First-principles data

non-crystalline Al2O3 carrying 7.2 fluorine atoms per nm² of surface, surface Al atom (bonded to 4 O, and to F of the adsorbate; 3.0 Å below the adsorbate-free surface's top heavy atom) beside reacted HF (split into F (on Al) and H (on O)), coverage 0.90 per nm² by r2SCAN ΔSCF on r2SCAN+rVV10 geometries (remark: its lab check passed, but had no case like this; one small patch, and a learned potential made the glass; the surface is metastable, as it has a lower form; its calibration, in a metal, may not carry over; other products may be lower) → binding energy Eb of the aluminum 2p3/2 level with respect to the vacuum level of the surface without adsorbates (calibrated to one measured line) 81.88 eV
bare NiAl(110), surface Al atom (bonded to 6 Ni and 2 Al, and to N of the adsorbate; 0.2 Å above the adsorbate-free surface's top heavy atom) beside intact adsorbed aniline, coverage 1.08 per nm² by RPBE ΔSCF on r2SCAN+rVV10 geometries (remark: its lab check passed, but had no case like this; its calibration, in a metal, may not carry over) → Al 2p3/2 core-level binding energy relative to EF (calibrated against one experimental peak) 72.77 eV
bare, unpassivated (110) RuAl, surface Al atom (bonded to 6 Ru and 3 Al, and to Cl of the adsorbate; level with the adsorbate-free surface's top heavy atom; one of 2 alike) beside reacted GaCl3 (split into ClGa (on Ru) and 2 × Cl (on Al and Ru)), coverage 1.00 per nm² by r2SCAN ΔSCF on r2SCAN+rVV10 geometries (remark: its lab check passed, but had no case like this; its calibration, in a metal, may not carry over; other products may be lower) → Al 2p3/2 core-level binding energy relative to EF (calibrated against one experimental peak) 72.28 eV